Calculated properties

We ran r2SCAN+rVV10 on Bi₂Mg₂Eu (space group No. 164) and found that its highest spin moment in any atom-centred sphere is 6.95 μ_B.
When C₁₀H₁₂CdN₂O₈S₂ (space group No. 14) is calculated with r2SCAN+rVV10, the electron m* at 9° relative to the c axis is 7.8 m_e, the m_e* at 9° from the (100) plane normal is 19 m_e and the electron effective mass along [010] is 19 m_e.
When NbLiKBr₆ (space group No. 15) is calculated with r2SCAN+rVV10 shifted to the HSE06 gap, the calculated onset energy in excess of the band gap E_g is 0.04 eV, the direct absorption edge (α = 10 μm⁻¹) is 3.49 eV, the α at 589 nm (direct transitions only) is 0.00 per μm and the maximum theoretical PV efficiency for a 0.5-micrometer-thick absorber (direct absorption only) is 13.5 %.
When Sc₃Y₄ (space group No. 148) is calculated with r²SCAN, the Y 4d projected DOS at the Fermi level (states/eV per Y atom) is 1.04 and the Sc 3d projected DOS at the Fermi level (states/eV per Sc atom) is 1.11.